Simulation summary

compound & space group & method & result \\
\hline
SbTe$_{5}$ & P2/m & optB86b-vdW & crystal density 6.60 g cm⁻³; E$_{compound}$ − E$_{competing}$ phases 42 meV per atom; DOS at the Fermi level 0.50 per eV per atom \\
SrNd$_{4}$Si$_{3}$O$_{13}$ & P6$_{3}$ & r²SCAN & crystal density 5.60 g cm⁻³; E$_{compound}$ − E$_{competing}$ phases -34 meV per atom \\
Tc$_{3}$Tl$_{2}$S$_{2}$ & C2/m & r2SCAN+rVV10 & crystal density 9.51 g cm⁻³; E$_{compound}$ − E$_{competing}$ phases 315 meV per atom; E$_{coh}$ per atom 4.43 eV per atom; DOS at the Fermi level 0.53 per eV per atom \\
Ti$_{2}$PtGa & I4/mmm & r²SCAN & crystal density 9.60 g cm⁻³; E$_{compound}$ − E$_{competing}$ phases 17 meV per atom; E$_{coh}$ per atom 5.24 eV per atom; DOS at the Fermi level 0.56 per eV per atom \\
Ti$_{3}$ZnN & P4/mbm & r²SCAN & crystal density 5.43 g cm⁻³; E$_{coh}$ per atom 5.05 eV per atom; DOS at the Fermi level 0.649 per eV per atom \\
Tm$_{2}$CoIn$_{8}$ & P4/mmm & PBEsol & crystal density 9.07 g cm⁻³; E$_{compound}$ − E$_{competing}$ phases -2 meV per atom; DOS at the Fermi level 0.42 per eV per atom \\
ScHfMo$_{4}$ & F$\bar{4}$3m & r²SCAN & crystal density 9.35 g cm⁻³; E$_{compound}$ − E$_{competing}$ phases 11 meV per atom; E$_{coh}$ per atom 5.56 eV per atom; DOS at the Fermi level 0.72 per eV per atom \\
ordered In$_{0.125}$Ga$_{0.875}$As & F$\bar{4}$3m & r2SCAN+rVV10 & crystal density 5.38 g cm⁻³; E$_{compound}$ − E$_{competing}$ phases 15 meV per atom; E$_{coh}$ per atom 3.44 eV per atom \\